Simulation summary

With r2SCAN meta-GGA, we obtain for Cu2Al5 (R-3m) a density of states N(E) averaged over approximately EF ± 0.4 eV of 0.326 states/eV per atom.